Na2TaBiO6 (R3), -1.6% biaxial strain in the (10-10) plane / DFT (PBEsol) / softest optical mode frequency at q = 0 (negative if unstable): 33.72 cm-1 / orientationally averaged electronic relative permittivity εr,∞: 5.786 / isotropically averaged refractive index n(λ → ∞): 2.405
LaScO₃ (No. 187) / SOGGA / elastic stiffness coefficient c13: 52.91 GPa / elastic stiffness coefficient c33: 344.8 GPa / elastic stiffness coefficient c44: 25.14 GPa / Hill-averaged Poisson ratio: 0.354 / vL (polycrystal): 6.300 km s⁻¹ / transverse acoustic velocity vT in polycrystalline form: 2.993 km s⁻¹
YAgSn₂S₄ (No. 10), ε_[001] = +1%, uniaxial / PET-OMat-S (machine-learned potential) / strain energy: 0.542 meV atom⁻¹ / σ (uniaxial, tension positive): 0.785 GPa
Y₃LiAl₂ (No. 123) / PBE0 / average volume per atom: 24.0 Å3/atom
CuTe₂S (No. 8) / DFT (PBEsol) / E_form: -0.02 eV atom⁻¹
cubic Mg₂Ge / DFT-LDA / average volume per atom: 20.7 Å3/atom
CaRhCu₄ (No. 216), same cell size and shape as CaAgCu₄ / DFT (PBEsol) / calculated E_gap: 0.00 eV
ordered Cs₀.₅Rb₀.₅CaSb (No. 99) / HSE06 hybrid DFT / calculated E_gap: 2.14 eV
FrCs₃CuBr₃ (No. 38) / vdW-DF2 / calculated E_gap: 2.19 eV
Li₂CdSiSe₂Te₂ (No. 42) / BLYP / calculated Eg^dir: 0.861 eV
MnP-type PtGe, -1.5% (100) biaxial strain / r2SCAN meta-GGA / near-Fermi-level density of states (DOS, window half-width ≈ 0.2 eV): 0.226 states/eV per atom / strain energy: 4.676 meV atom⁻¹ / mean biaxial stress (tension positive): -3.231 GPa
Ti₂Ge (No. 140), same cell size and shape as Hf₂Ge / rev-vdW-DF2 / softest optical mode frequency at q = 0 (negative if unstable): 63.05 cm-1